Calculated properties

Zn17W18TcN36 (space group Cm), (001) surface
functional: r2SCAN
remark: perhaps lowered by a distortion
specific surface energy: 1.73 J/m2

ordered MgSn0.5Ge0.5Sb0.0625P1.9375(201) surface (space group P1)
functional: r2SCAN
specific surface energy: 0.81 J/m2

Fe8AsO32P7(001) surface (space group P1)
functional: r²SCAN+U
specific surface energy: 0.64 J/m2

4H-BaRhO3 (space group P63/mmc), (10-10) surface
functional: r2SCAN
specific surface energy: 0.93 J/m2

In5La3O12(110) surface (space group Ia-3d)
functional: r2SCAN
specific surface energy: 1.51 J/m2

double perovskite WCrCa2O6(111) surface
functional: r2SCAN
specific surface energy: 1.19 J/m2

Ba2ReN3 (space group Cmce), (100) surface
functional: r2SCAN
specific surface energy: 0.37 J/m2

BiSc3Te2 (space group R-3m), (10-11) surface
functional: r²SCAN+rVV10
specific surface energy: 0.97 J/m2

VNaO2(10-17) surface (space group R-3m)
functional: r2SCAN
specific surface energy: 1.11 J/m2

Bi2Te2S(100) surface (space group Pnma)
functional: r²SCAN+rVV10
specific surface energy: 0.25 J/m2

CaAl2As2O7 (space group R32), (10-11) surface
functional: r2SCAN
specific surface energy: 0.81 J/m2

Ag16Al15BTe8Se24 (space group P1), (11-2) surface
functional: r2SCAN
specific surface energy: 0.41 J/m2

Ti3Zn2O (space group P4132), (211) surface
functional: r2SCAN
specific surface energy: 1.98 J/m2

Ti5Se4(110) surface (space group I4/m)
functional: r2SCAN
specific surface energy: 0.49 J/m2

D019 Ir3W(20-21) surface
functional: r²SCAN+rVV10
specific surface energy: 3.64 J/m2

OsEr2(112) surface (space group Pnma)
functional: r2SCAN
specific surface energy: 1.24 J/m2

Zn2FeU(20-1) surface (space group P21/m)
functional: r2SCAN
specific surface energy: 1.55 J/m2

witherite (BaCO3) (space group Pnma), (210) slab
functional: r2SCAN
specific surface energy: 0.46 J/m2

GaCo4Mn3(310) surface (space group Im-3m)
functional: r2SCAN
specific surface energy: 2.14 J/m2

Cs24SrPr7O24 (space group Cm), (11-2) surface
functional: r2SCAN
remark: perhaps lowered by a distortion
specific surface energy: 0.22 J/m2

Ni6SnTeSe (space group I4mm), (001) surface
functional: r²SCAN+rVV10
specific surface energy: 0.66 J/m2

N3S3F3(12-32) surface (space group R-3)
functional: r²SCAN+rVV10
specific surface energy: 0.15 J/m2

Y2ZnSe (space group Cmcm), (010) surface
functional: r2SCAN
specific surface energy: 0.50 J/m2

TiP2Se6(0001) surface (space group R3)
functional: r²SCAN+rVV10
specific surface energy: 0.13 J/m2

CaYPt4Si4 (space group P4mm), (100) surface
functional: r2SCAN
specific surface energy: 1.29 J/m2

PdNi4Zr(100) surface (space group F-43m)
functional: r2SCAN
specific surface energy: 2.37 J/m2

Ti7Pb24GeO40(110) surface (space group P1)
functional: r2SCAN
remark: perhaps lowered by a distortion
specific surface energy: 0.55 J/m2

Nb8SnTi3Zn4Pb16O48(001) surface (space group Cm)
functional: r2SCAN
specific surface energy: 0.81 J/m2

V5GeSi2(211) surface (space group I4/mcm)
functional: r2SCAN
specific surface energy: 2.54 J/m2

CoAl5 (space group I4/mcm), (001) surface, no spin
functional: r2SCAN
specific surface energy: 1.53 J/m2

Mn4NdSi2(221) surface (space group P42/mnm)
functional: r2SCAN
specific surface energy: 1.53 J/m2

NaCa7O16(011) surface (space group P1)
functional: r2SCAN
specific surface energy: 0.66 J/m2